MnCr2VTe6 (R3)
functional: r2SCAN+rVV10
V quadrupolar coupling constant CQ (absolute value): 1.10 MHz
highest NQR transition frequency for V: 0.236 MHz

FeV₃O₈ (Cm)
functional: r2SCAN+U shifted to the HSE06 gap
calculated blueshift of the absorption onset from the bandgap: 0.06 eV
photon energy at which the direct absorption coefficient reaches 10 μm⁻¹: 2.16 eV
α_direct at λ = 589 nm: 0.00 per μm
η_max of an ideal 0.5 μm thick solar cell (direct transitions only): 18.9 %

YbAl₂Si₂ (P-3m1)
functional: r²SCAN
mean Yb Bader volume: 16.5 Å^3
mean Al Bader volume: 8.2 Å^3
mean Si Bader volume: 33.8 Å^3

Co₂(CO₃)Cl₂ (P2₁/m)
functional: r2SCAN+U+rVV10
E_hull: 163 meV per atom
density ρ: 3.57 g cm⁻³